First-principles data

- CuGaSTe(11-20) surface [R3m, rhombohedral], d_slab = 4.0 Å: PBE+D3(BJ) (remark: doubtful: it includes the strain energy of another functional's geometry) surface energy γ 0.42 J/m²
- MoSSe [Pm, monoclinic], 2D form, thickness 1 layer: DFT-LDA energy of cleavage 0.33 J/m²